Computed values

Formula, Space group, Case, Theory, Remark, net μ_spin per cell [μ_B], Highest spin magnetic moment among all atomic sites [μ_B]
γ-Ge3N4, No. 227, "substitutional vanadium on the germanium site (4-fold site), 1/12 substitution", DFT (PBEsol), -, 1, 0.854
F4 Na1 Y1, No. 166, "substitutional oxygen on the fluorine site (10-fold site), doped with 25% oxygen", DFT (PBE), -, 1, 0.662
Ba3MgNb2O9, P-3m1, "Ti substituting for Nb, 25% Ti", DFT (r2SCAN), "doubtful: the cells may be in different spin or electronic states, so their differences needn't come from the stated change", 0.947, 0.127
B3 O6 Sc1, No. 5, "substitutional lead on the scandium site, 1/4 substitution", optB86b-vdW, -, 1, 0.252